Computed values

compound  symmetry  theory  net spin moment [Bohr magnetons per atom]
Bi1 I1 O2 Pb1  C2/m, no. 12  r²SCAN+rVV10  0.00